[SevenNet-l3i5 (machine-learned potential)] ordered GeS0.5Se0.5 in R-3m, rhombohedral, under an applied pressure of 0.5 GPa: volume per atom = 21.4 Å³/atom
[GGA-PBE] Cd3SSeTe in Imm2, orthorhombic, biaxial ε∥ = -1%, (001) plane: volume per atom = 30.3 Å³/atom
[GGA-PBE] ordered Hf0.5Ti0.5WO4 in Cmmm, orthorhombic: volume per atom = 11.6 Å³/atom
[GGA-PBE] VTiBa2S6 in P-3m1, trigonal, biaxial ε∥ = -2%, (0001) plane: volume per atom = 21.8 Å³/atom
[rev-vdW-DF2] Al4Rh6YLa in P6/mmm, hexagonal: volume per atom = 17.3 Å³/atom
[rev-vdW-DF2] PbReS2Se2 in P3m1, at 3 GPa: volume per atom = 21.0 Å³/atom
[r²SCAN] In2Al3YN6 in P3m1, trigonal: volume per atom = 10.8 Å³/atom
[PBE+U] Co2Fe15Gd2 in R-3m, rhombohedral: volume per atom = 13.6 Å³/atom